Computed values

Formula, Space group, Functional, Result
F-43m TiPtGe(110) on F-43m CdS(110), -, r2SCAN+rVV10 with HSE06 band edges, hole barrier from TiPtGe into CdS 1.77 eV; electron barrier from CdS into TiPtGe 1.16 eV
hexagonal Y₅Pb₃, "P6₃/mcm, no. 193", r2SCAN meta-GGA, bulk modulus B 62 GPa